Computed values

Within r2SCAN meta-GGA, bulk ZnO (P63mc) in which lutetium occupies 6.25% of the zinc positions (impurity density 2.6×10²¹ cm⁻³) (periodic array of neutral dopants, at the undoped r2SCAN lattice, site symmetry 3m) (remark: not checked against measurements) is found to have an average distance from Lu to its nearest neighbors of 2.059 Å, a minimum nearest-neighbor bond length d$_{min}$ of Lu of 2.054 Å, a maximum Lu–ligand bond length of 2.073 Å, a displacement of the Lu atom from its ideal lattice site of 0.05 Å and an average nearest-neighbor distance of the replaced atom in the undoped crystal of 1.973 Å.